First-principles data

1. rhombohedral calcium nickel titanium oxide (Ca₃NiTiO₆) [R3̄c]: r²SCAN+U shifted to the HSE06 gap RI (long-wavelength limit) 2.01, electronic dielectric constant 4.04, index of refraction at 589 nm 2.06, static electronic birefringence 0.083, optical birefringence at 589 nm 0.096, Abbe number Vd 29
2. tetragonal lithium mercury vanadium oxide (LiHgVO₄) [P4̄2₁m]: r²SCAN+rVV10 shifted to the HSE06 gap RI (long-wavelength limit) 2.03, electronic dielectric constant 4.13, index of refraction at 589 nm 2.09, static electronic birefringence 0.069, optical birefringence at 589 nm 0.080, Abbe number Vd 24
3. tetragonal CdTl₂GeTe₄ [I4̄2m]: r²SCAN shifted to the HSE06 gap + spin-orbit coupling RI (long-wavelength limit) 3.55, electronic dielectric constant 12.6, index of refraction at 589 nm 3.89, static electronic birefringence 0.093, optical birefringence at 589 nm 0.630, optical absorption edge at 1 μm⁻¹ (direct transitions only) 1.07 eV
4. monoclinic MoRbCsSeS₂ [C2/m]: r²SCAN+rVV10 shifted to the HSE06 gap RI (long-wavelength limit) 2.29, electronic dielectric constant 5.25, index of refraction at 589 nm 2.60, static electronic birefringence 0.321, optical birefringence at 589 nm 1.325, optical absorption edge at 1 μm⁻¹ (direct transitions only) 1.32 eV
5. hexagonal rubidium yttrium indium selenide (RbY₂InSe₄) [P6̄m2]: r²SCAN+rVV10 shifted to the HSE06 gap RI (long-wavelength limit) 2.55, electronic dielectric constant 6.49, index of refraction at 589 nm 2.78, static electronic birefringence 0.035, optical birefringence at 589 nm 0.052, optical absorption edge at 1 μm⁻¹ (direct transitions only) 2.86 eV
6. rhombohedral SnPb₄TeS₄ [R3m]: r²SCAN+rVV10 shifted to the HSE06 gap RI (long-wavelength limit) 4.21, electronic dielectric constant 17.7, index of refraction at 589 nm 5.22, static electronic birefringence 0.034, optical birefringence at 589 nm 0.153, optical absorption edge at 1 μm⁻¹ (direct transitions only) 0.79 eV
7. Cs3Er2NpS6 [C2/m]: r²SCAN+rVV10 shifted to the HSE06 gap RI (long-wavelength limit) 2.23, electronic dielectric constant 4.97, index of refraction at 589 nm 2.44, static electronic birefringence 0.148, optical birefringence at 589 nm 0.294, optical absorption edge at 1 μm⁻¹ (direct transitions only) 1.89 eV
8. Mg3IrO6 [R-3]: r²SCAN shifted to the HSE06 gap RI (long-wavelength limit) 2.44, electronic dielectric constant 5.96, index of refraction at 589 nm 3.30, static electronic birefringence 0.029, optical birefringence at 589 nm 0.273, optical absorption edge at 1 μm⁻¹ (direct transitions only) 2.09 eV